DFT results

Al2GaSb3 (space group Cc) by r²SCAN => formation energy per atom -0.24 eV/atom
Nb2Cd3Sb2P2 (space group No. 35) by PBEsol => formation energy per atom 0.10 eV/atom
ordered Mg3Sb0.5PAs0.5 (space group No. 12) by PBE (remark: doubtful: it includes the strain energy of another functional's geometry) => formation energy per atom -0.38 eV/atom
ordered Hf0.5Zr0.5Si0.5Ge0.5O4 (space group No. 82) by LDA (remark: doubtful: it includes the strain energy of another functional's geometry) => formation energy per atom -3.27 eV/atom
SnBiSbTe4, sheet by SCAN (remark: doubtful: it includes the strain energy of another functional's geometry) => formation energy per atom -0.13 eV/atom
HfSnS4 (space group No. 74) by PBEsol => formation energy per atom -0.95 eV/atom
W2MoC3 (space group No. 8) by SCAN (remark: doubtful: it includes the strain energy of another functional's geometry) => formation energy per atom -0.12 eV/atom
Mg2Zn2S3Te (space group Amm2) by LDA => formation energy per atom -0.97 eV/atom
Pb6SeS2Te3 (space group Cm) by LDA (remark: doubtful: it includes the strain energy of another functional's geometry) => formation energy per atom -0.42 eV/atom
IrPtPd2Si4 (space group Pm) by r²SCAN => formation energy per atom -0.65 eV/atom
RuCoSi (space group No. 189) by PBEsol => formation energy per atom -0.32 eV/atom
ordered Ga0.2Al0.8Sb (space group No. 160) by BLYP+D3 (remark: doubtful: it includes the strain energy of another functional's geometry) => formation energy per atom -0.37 eV/atom